DFT results

Compound & System & Method & Remark & Initial-state O 1s core-level binding energy shift relative to the O average in the defect-free film [eV] & Initial-state ΔBE(O 1s) vs. the same atom without the defect [eV] \\
\hline
InGaZnO$_{4}$ in the amorphous phase & O atom (neighbours Ga at 1.82 Å (which has 5 O), Zn at 1.94 Å (4 O), In at 2.09 Å (5 O); 2.69 Å from the defect) at an O vacancy holding one H (charge -1; as H on metal; the missing O was bonded to 2 In and 2 Zn; nearest metals Zn at 1.6 Å, Zn at 2.2 Å, In at 2.3 Å, In at 2.6 Å and Zn at 3.1 Å) & DFT-r2SCAN & not checked against measurements; a learned potential made the glass; it may ionize in a larger cell; metals trap two of the electrons, and in HSE06 such forms are almost never as stable as charge +1; includes a lasting rearrangement of the glass; without the cell's charged background, about 0.2 eV higher per unit of positive charge; with the core hole its sign may differ & -0.52 & -0.85 \\